We ran EAM (force field) on Ag$_{3}$Co$_{5}$ (space group Imm2, orthorhombic) and found that its volume is 14 Å³/atom.
We ran PBEsol+DMFT on Ag$_{4}$Al$_{2}$CoMnS$_{8}$ (space group C2, monoclinic) and found that its largest lasting moment of a d shell in the paramagnet is 4.321 μB and its largest instantaneous moment of a d shell is 4.391 μB.
When copper replacing gold (next to 4 Ag and 8 Au) in Ag$_{4}$Au$_{5}$ (space group I4/mmm, tetragonal) (1-in-15 replacement) is calculated with r2SCAN, the lattice constant a is 8.684 Å, the lattice constant c is 4.102 Å, the mean distance from the doped site to its 12 nearest neighbours is 2.862 Å and the change in volume per atom is -1.074 %.
When a neutral nitrogen vacancy (next to 2 Ti and 4 Zr) in N$_{5}$Ti$_{2}$VZr$_{2}$ (space group I4mm, tetragonal) (periodic cell with 50 atoms) is calculated with r2SCAN+D3(BJ)-ATM, the density of states within about 0.4 eV of the Fermi level is 0.436 states/eV per atom.